formula, space group, functional, remark, energy of mixing from NiCu3 and NiAg3 in the R-3m structure [meV/atom]
Ni2CuAg5, P2/m, DFT (LDA), doubtful: it includes the strain energy of another functional's geometry, 59.49